shorted MFM stack of RuAl(110)/o-Hf0.5Zr0.5O2(001) (Pca21)/RuAl(110), 8 cation planes thick, ordered alloy, CsCl-type RuAl strained to fit the film, abrupt single-domain model, polarization counted from cubic fluorite, with 1/2 O removed and 1/2 F added for each outermost cation at its top interface, polarized away from the top interface by r2SCAN+rVV10 (remark: the same calculation in HSE06 missed its lab check) → n-type SBH (polarization away from the interface) 1.53 eV, electron injection barrier at the electrode to which the polarization points 1.69 eV, Schottky barrier for holes Φ_Bp (P away from the contact) 3.09 eV, Schottky barrier for holes Φ_Bp (P toward the contact) 2.92 eV
short-circuited Mo(110)/Hf0.5Zr0.5O2(001)/Mo(110) capacitor with a polar Pca2_1 film, 8 cation planes thick, ordered alloy, bcc Mo strained to fit the film, abrupt single-domain model, polarization counted from cubic fluorite, with Zr in place of all the outermost cations at its top interface, polarized away from the top interface by LDA on r2SCAN+rVV10 geometries (remark: the same calculation in HSE06 missed its lab check) → n-type SBH (polarization away from the interface) 1.50 eV, electron injection barrier at the electrode to which the polarization points 1.21 eV, Schottky barrier for holes Φ_Bp (P away from the contact) 2.49 eV, Schottky barrier for holes Φ_Bp (P toward the contact) 2.77 eV
ferroelectric Pca2_1 Hf0.5Zr0.5O2(001) film sandwiched between Ti-terminated TiN(111) electrodes under short-circuit conditions, 8 cation planes thick, ordered alloy, rock-salt TiN strained to fit the film, single domain, polarization counted from cubic fluorite, with Si in place of all the outermost cations at its top interface, polarized toward the top interface by RPBE on r2SCAN+rVV10 geometries (remark: the same calculation in HSE06 missed its lab check; an interface reacted) → n-type SBH (polarization away from the interface) 0.74 eV, electron injection barrier at the electrode to which the polarization points 0.35 eV, Schottky barrier for holes Φ_Bp (P away from the contact) 3.39 eV, Schottky barrier for holes Φ_Bp (P toward the contact) 3.78 eV
a shorted capacitor of wurtzite Ga0.67Sc0.33N (0001) between Ta(110) electrodes, 8 cation planes thick, ordered alloy with zigzag chains of the rarer cation, bcc Ta strained to fit the film, single domain by RPBE on r2SCAN+rVV10 geometries (remark: the same calculation in HSE06 missed its lab check; the electrode is strained by up to 6.4%; an interface reacted; rough, as the potential in the film isn't linear) → n-type SBH (polarization away from the interface) 1.12 eV, electron injection barrier at the electrode to which the polarization points 1.00 eV, Schottky barrier for holes Φ_Bp (P away from the contact) 2.00 eV, Schottky barrier for holes Φ_Bp (P toward the contact) 2.12 eV